CH2NH adsorbed on the Mo(110) surface by r²SCAN+rVV10//rev-vdW-DF2 (remark: the same calculation in rev-vdW-DF2 missed its lab check) => adsorption energy E_ads (negative = bound) -2.92 eV, formation energy taking CH4(g), NH3(g) and H2(g) as reference states -0.24 eV
HCN adsorbed on Ni/Si-terminated NiSi(010) (axes b < a < c) by RPBE//rev-vdW-DF2 (remark: the same calculation in rev-vdW-DF2 missed its lab check) => adsorption energy E_ads (negative = bound) -1.19 eV, formation energy taking CH4(g), NH3(g) and H2(g) as reference states 2.01 eV
EtOH adsorbed on hydroxylated monoclinic HfO2(001), with 7.6 bridging OH per nm², coverage 0.95 per nm², intact by RPA@PBEsol//r²SCAN+rVV10 (remark: not checked against measurements) => adsorption energy (negative if bound) -1.04 eV
AlCl3 adsorbed on bare Ru(0001), coverage 0.99 per nm², intact by vdW-DF2 (remark: the same calculation in r2SCAN+rVV10 missed its lab check; counts from the monomer, though the vapour can be largely dimers; at best metastable, as a reacted form is lower in r2SCAN+rVV10) => adsorption energy (negative if bound) -1.53 eV
Zr(NMe2)4 adsorbed on bare amorphous InGaZnO4, molecular adsorption, coverage 0.86 nm⁻² by ωB97M-V//r²SCAN+rVV10 (remark: not checked against measurements; partly dissociated, with a bond stretched by over 18%; one small patch, and a learned potential made the glass) => adsorption energy (negative if bound) -4.64 eV
SiH4 adsorbed on graphite(0001), molecular adsorption, coverage 0.77 nm⁻² by RPA@PBEsol//r²SCAN+rVV10 (remark: not checked against measurements) => adsorption energy (negative if bound) -0.19 eV
SiBr2 adsorbate on NbSi2(10-12), Si-terminated by rev-vdW-DF2 (remark: this method missed its lab check) => adsorption energy E_ads (negative = bound) -2.10 eV, formation energy taking HBr(g), SiH4(g) and H2(g) as reference states -2.32 eV
Co(iPr-amd)2 adsorbed on Si-terminated CoSi2(111), iPr-amd: N,N'-diisopropylacetamidinate by RPBE//rev-vdW-DF2 (remark: the same calculation in rev-vdW-DF2 missed its lab check; may be bound too weakly, as this method favours another spin) => adsorption energy E_ads (negative = bound) 0.87 eV, reaction energy to form it from solid cobalt and gaseous CH4, NH3 and H2 19.31 eV
SrCp2 adsorbed on hydroxylated α-Al2O3(0001), with 15.3 bridging OH per nm², molecular adsorption, coverage 0.73 nm⁻² by ωB97M-V//r²SCAN+rVV10 (remark: not checked against measurements) => adsorption energy (negative if bound) -1.83 eV
RuCp2 adsorbed on bare β-Si3N4(0001), molecular adsorption, coverage 0.67 nm⁻² by RPA+rSE@PBEsol//r²SCAN+rVV10 (remark: not checked against measurements; partly dissociated, with a bond stretched by over 18%; the surface is metastable, as it has a lower form) => adsorption energy (negative if bound) -2.38 eV
atomic F adsorbed on amorphous SiO2 with 2.1 OSiMe3 and 2.1 OH per nm², θ = 0.69 nm⁻² by HSE06-D3//r²SCAN+rVV10 (remark: not checked against measurements; one small patch, and a learned potential made the glass; the surface is metastable, as it has a lower form; at best metastable, as a reacted form is lower in r2SCAN+rVV10; a bond of the surface opens) => adsorption energy (negative if bound) -1.49 eV, Ead referenced to 0.5 F2 -0.71 eV
HexSH adsorbed on 4H-SiC(0001), with one OH on each top Si atom, molecular adsorption, coverage 0.56 nm⁻² by HSE06-D3//r²SCAN+rVV10 (remark: not checked against measurements; an idealized termination) => adsorption energy (negative if bound) -0.63 eV
AlH2(Me-amd) adsorbed on Al-terminated RuAl(100), Me-amd: N,N'-dimethylacetamidinate by r²SCAN+rVV10//rev-vdW-DF2 (remark: the same calculation in rev-vdW-DF2 missed its lab check) => adsorption energy E_ads (negative = bound) -2.73 eV, reaction energy to form it from solid aluminum and gaseous CH4, NH3 and H2 2.03 eV
BCl3* on bixbyite In2O3(111) fluorinated with 3.4 bridging F per nm², molecular adsorption, coverage 0.56 nm⁻² by ωB97M-V//r²SCAN+rVV10 (remark: not checked against measurements) => adsorption energy (negative if bound) -2.30 eV
Al(CH3)2F adsorbate on the Al/Co-terminated CoAl(110) facet by r²SCAN+rVV10//rev-vdW-DF2 (remark: the same calculation in rev-vdW-DF2 missed its lab check; some starts fell apart, so it may be short-lived; the slab's lower magnetic state isn't used) => adsorption energy E_ads (negative = bound) -1.38 eV, reaction energy to form it from solid aluminum and gaseous CH4, HF and H2 -1.37 eV
Al(C2H5)Cl2 adsorbate on Al3Ti(110), Al-terminated by rev-vdW-DF2 (remark: this method missed its lab check) => adsorption energy E_ads (negative = bound) -1.83 eV, reaction energy to form it from solid aluminum and gaseous CH4, HCl and H2 -2.59 eV